GGA-PBEsol gives hexagonal VTaC2 (space group P-6) an average DOS within approximately ±0.4 eV of the Fermi level of 0.509 states/eV per atom.
GGA-PBE predicts that a (001) film of CoAl2 (thickness: approx. 8 Å) (remark: doubtful) has an average DOS within approximately ±0.2 eV of the Fermi level of 1.182 states/eV per atom.
GGA-PBEsol gives monoclinic Sn4S5Te3 (space group Cm) an average DOS within approximately ±0.4 eV of the Fermi level of 0.268 states/eV per atom.
PBE+D3(BJ) gives the (010) surface of SnSiO4 (space group Cmmm) (13.0 Å film) an electron affinity of 5.9 eV.